Calculated properties

According to r2SCAN+rVV10//rev-vdW-DF2, the reaction H2* + Cl* → HCl* + H* on Mo(110) (remark: not checked against measurements) has a surface reaction energy ΔE, each adsorbate in its own cell of 1.55 eV.
According to rev-vdW-DF2, the decomposition of surface-bound CH$_{3}$CH$_{2}$CH$_{2}$ to surface-bound CH$_{3}$CHCH$_{2}$ and hydrogen adatom on Ru(0001) (remark: not checked against measurements) has a surface reaction energy ΔE, each adsorbate in its own cell of -0.52 eV.